Computed values

Calculations on Al2Ga2N2PSb [Amm2] with PET-OMat-S (machine-learned potential) yield an energy of mixing from Ga4N2PSb and Al4N2PSb in the Amm2 structure of 7.866 meV/atom.